DFT results

We ran r²SCAN on r²SCAN+rVV10 geometries on the adsorbed product of the step O-SiH(NMe2)2* + H → O-Si(NMe2)2* + H2 (earlier: SiH(NMe2)3 binds at O-H and loses NMe2 as HNMe2) on low-cristobalite SiO$_2$ (101) facet terminated by single silanols at 4.9/nm² (coverage 0.61 per nm²) (remark: the product may have lower forms) and found that its adsorption-induced vacuum level shift ΔE$_{vac}$ (relative to the surface without adsorbate) is -0.54 eV.